First-principles data

DFT (LDA) predicts that a sheet of PtS4Sn has an electron affinity χ of 5.09 eV. DFT-r2SCAN gives a sheet of S8SnZr3 an electron affinity χ of 6.41 eV. DFT-PBE predicts that a sheet of ordered Hf0.5Zr0.5S2 has an electron affinity χ of 5.28 eV. PBEsol+D3(BJ) predicts that a sheet of CdH2O2 has an electron affinity χ of 2.01 eV. PW91 predicts that a sheet of BiSbSeTe2 (in-plane uniaxial ε = +1.5%, ⊥ shortest lattice translation) has an electron affinity χ of 4.42 eV. DFT-PBE gives a sheet of AgBiCl4 (+4% uniaxial strain along the shortest lattice vector) an electron affinity χ of 5.11 eV. RPBE gives a sheet of ordered Sn0.5Ge0.5Se (remark: doubtful) an electron affinity χ of 3.61 eV. PW91 gives a sheet of GeHgI4 an electron affinity χ of 4.84 eV. DFT-PBE gives a sheet of InSb3Se4Te2 (at the lattice parameters of BiSb3Se4Te2) (remark: doubtful) an electron affinity χ of 4.85 eV. DFT-PBE gives a sheet of CaO2Sn (biaxial strain ε∥ = -0.8%) an electron affinity χ of 1.94 eV. DFT-PBEsol predicts that a sheet of GeHgSe2 (remark: doubtful) has an electron affinity χ of 5.42 eV. HSE06@PBE predicts that a sheet of Ga6S3Se2Te (+0.8% uniaxial strain along the shortest lattice vector) (remark: doubtful) has an electron affinity χ of 3.88 eV.